Task: estimate the DFT-r2SCAN result for Cu3PSe2S2 (Pmn2_1).
Answer: 1D u_rms(Cu) at 298 K 0.124 Å, 1D u_rms(P) at 298 K 0.083 Å, 1D u_rms(Se) at 298 K 0.095 Å and 1D u_rms(S) at 298 K 0.092 Å

Q: What does r2SCAN+U give for Mg2MnAsO6 (P1)?
A: The 1D u_rms(Mg) at 298 K is 0.070 Å, the 1D u_rms(Mn) at 298 K is 0.060 Å, the 1D u_rms(As) at 298 K is 0.053 Å and the 1D u_rms(O) at 298 K is 0.069 Å.

Task: estimate the DFT-r2SCAN result for Ag3SbS4 (Pmn2_1).
Answer: 1D u_rms(Ag) at 298 K 0.209 Å, 1D u_rms(Sb) at 298 K 0.119 Å and 1D u_rms(S) at 298 K 0.153 Å

Task: estimate the DFT-r2SCAN result for Y2Co3Al9 (Cmcm).
Answer: 1D u_rms(Y) at 298 K 0.069 Å, 1D u_rms(Co) at 298 K 0.065 Å and 1D u_rms(Al) at 298 K 0.075 Å

Q: What does r2SCAN+rVV10 give for Na2HPO3·5H2O (Pmn2_1)?
A: The 1D u_rms(Na) at 298 K is 0.151 Å, the 1D u_rms(H) at 298 K is 0.188 Å, the 1D u_rms(P) at 298 K is 0.116 Å and the 1D u_rms(O) at 298 K is 0.149 Å.

Q: What does DFT-r2SCAN give for LuTa7O19 (P-6c2)?
A: The 1D u_rms(Lu) at 298 K is 0.095 Å, the 1D u_rms(Ta) at 298 K is 0.062 Å and the 1D u_rms(O) at 298 K is 0.084 Å.

Q: What does DFT-r2SCAN give for ScInIrO6 (P-31c)?
A: The 1D u_rms(Sc) at 298 K is 0.074 Å, the 1D u_rms(In) at 298 K is 0.067 Å, the 1D u_rms(Ir) at 298 K is 0.055 Å and the 1D u_rms(O) at 298 K is 0.078 Å.

Task: estimate the DFT-r2SCAN result for La(CN2)F (P21/m).
Answer: 1D u_rms(La) at 298 K 0.078 Å, 1D u_rms(C) at 298 K 0.089 Å, 1D u_rms(N) at 298 K 0.105 Å and 1D u_rms(F) at 298 K 0.102 Å

Task: estimate the r2SCAN+rVV10 result for CuHg2GaSe4 (I-42m).
Answer: 1D u_rms(Cu) at 298 K 0.146 Å, 1D u_rms(Hg) at 298 K 0.174 Å, 1D u_rms(Ga) at 298 K 0.114 Å and 1D u_rms(Se) at 298 K 0.120 Å

Task: estimate the r2SCAN+rVV10 result for Cu2MnAlTe4 (I-42m).
Answer: 1D u_rms(Cu) at 298 K 0.136 Å, 1D u_rms(Mn) at 298 K 0.129 Å, 1D u_rms(Al) at 298 K 0.122 Å and 1D u_rms(Te) at 298 K 0.118 Å

Q: What does DFT-r2SCAN give for Dy3CuSiS7 (P6_3)?
A: The 1D u_rms(Dy) at 298 K is 0.085 Å, the 1D u_rms(Cu) at 298 K is 0.103 Å, the 1D u_rms(Si) at 298 K is 0.078 Å and the 1D u_rms(S) at 298 K is 0.085 Å.

Task: estimate the DFT-r2SCAN result for CuCl-IV.
Answer: 1D u_rms(Cu) at 298 K 0.143 Å and 1D u_rms(Cl) at 298 K 0.114 Å

Q: What does DFT-r2SCAN give for MgZn2F6 (P-31m)?
A: The 1D u_rms(Mg) at 298 K is 0.080 Å, the 1D u_rms(Zn) at 298 K is 0.086 Å and the 1D u_rms(F) at 298 K is 0.096 Å.

Task: estimate the DFT-r2SCAN result for BaDy2O4 (Pnma).
Answer: 1D u_rms(Ba) at 298 K 0.079 Å, 1D u_rms(Dy) at 298 K 0.065 Å and 1D u_rms(O) at 298 K 0.081 Å

Task: estimate the r2SCAN+rVV10 result for NaLi2AcBi2 (P-3m1).
Answer: 1D u_rms(Na) at 298 K 0.137 Å, 1D u_rms(Li) at 298 K 0.143 Å, 1D u_rms(Ac) at 298 K 0.095 Å and 1D u_rms(Bi) at 298 K 0.096 Å

Q: What does DFT-r2SCAN give for MgP2 (Cmce)?
A: The 1D u_rms(Mg) at 298 K is 0.106 Å and the 1D u_rms(P) at 298 K is 0.090 Å.

Q: What does DFT-r2SCAN give for Tm2Cu(SO4)2(TeO3)2 (P-1)?
A: The 1D u_rms(Tm) at 298 K is 0.077 Å, the 1D u_rms(Cu) at 298 K is 0.083 Å, the 1D u_rms(Te) at 298 K is 0.077 Å, the 1D u_rms(S) at 298 K is 0.079 Å and the 1D u_rms(O) at 298 K is 0.102 Å.

Task: estimate the DFT-r2SCAN result for Rb2LiCoH6 (P-3m1).
Answer: 1D u_rms(Rb) at 298 K 0.151 Å, 1D u_rms(Li) at 298 K 0.140 Å, 1D u_rms(Co) at 298 K 0.115 Å and 1D u_rms(H) at 298 K 0.177 Å

Q: What does r2SCAN+rVV10 give for MgSb2Te4 (R-3m)?
A: The 1D u_rms(Mg) at 298 K is 0.123 Å, the 1D u_rms(Sb) at 298 K is 0.120 Å and the 1D u_rms(Te) at 298 K is 0.109 Å.

Task: estimate the r2SCAN+rVV10 result for Sr4SiP4 (P4_2/nmc).
Answer: 1D u_rms(Sr) at 298 K 0.098 Å, 1D u_rms(Si) at 298 K 0.083 Å and 1D u_rms(P) at 298 K 0.094 Å

Q: What does r2SCAN+rVV10 give for InBr3 (C2/m)?
A: The 1D u_rms(In) at 298 K is 0.145 Å and the 1D u_rms(Br) at 298 K is 0.157 Å.

Task: estimate the DFT-r2SCAN result for K6CdO4 (P6_3mc).
Answer: 1D u_rms(K) at 298 K 0.136 Å, 1D u_rms(Cd) at 298 K 0.101 Å and 1D u_rms(O) at 298 K 0.125 Å

Q: What does DFT-r2SCAN give for Mg6Cu16Si7-type Zr6Ni16Ge7?
A: The 1D u_rms(Zr) at 298 K is 0.066 Å, the 1D u_rms(Ni) at 298 K is 0.071 Å and the 1D u_rms(Ge) at 298 K is 0.067 Å.

Task: estimate the DFT-r2SCAN result for Bi2W2O9 (Pbcn).
Answer: 1D u_rms(Bi) at 298 K 0.084 Å, 1D u_rms(W) at 298 K 0.059 Å and 1D u_rms(O) at 298 K 0.092 Å